Calculated properties

According to rev-vdW-DF2, Au_6 on clean α-Al2O3(0001) (unreacted adsorbed state) (remark: the same calculation in r2SCAN+rVV10 missed its lab check; the flat form isn't level) has an energy of the heaped or upright form less the flat-lying form of 0.44 eV. At the rev-vdW-DF2 level, a 6-atom Sb cluster on a free monolayer of MoS2, with one top S in 16 missing (unreacted with the surface) (remark: the same calculation in r2SCAN+rVV10 missed its lab check; only one of the forms has an atom in the vacancy; the flat form isn't level) shows an energy of the heaped or upright form less the flat-lying form of -3.21 eV. According to rev-vdW-DF2, 2 Sn atoms clustered on an α-cristobalite SiO2(101) surface having 4.9 single surface hydroxyls (one OH per Si) per nm² (unreacted adsorbed state) (remark: the same calculation in r2SCAN+rVV10 missed its lab check) has an energy of the heaped or upright form less the flat-lying form of 0.09 eV. At the DFT (PBEsol) level, Al_4 on unpassivated Si(100) p(2×2) (buckled-dimer reconstruction) (unreacted adsorbed state) (remark: the same calculation in r2SCAN+rVV10 missed its lab check; the flat form isn't level) shows an energy of the heaped or upright form less the flat-lying form of 1.17 eV. At the RPBE level, Ti_6 on clean TiN(100) (unreacted adsorbed state) (remark: the same calculation in r2SCAN+rVV10 missed its lab check; a larger cell may hold a lower, longer shape; its magnetic state differs between methods) shows an energy of the heaped or upright form less the flat-lying form of 0.89 eV.